Formula	Symmetry	Method	Bulk modulus B [GPa]
Ta2Ni3	No. 129	r2SCAN	232
PbTi3O7	No. 11	r2SCAN	151
Mn13Ge2	No. 12	r2SCAN	81
Sr3Ag3In8	No. 71	r²SCAN+rVV10	53
Hf3GaC	Cmcm	r2SCAN	157
ErPdSb	No. 216	r2SCAN	101
AgCuHgSnSe4	No. 82	r2SCAN	55
Ba3In2	C2/c	r²SCAN+rVV10	23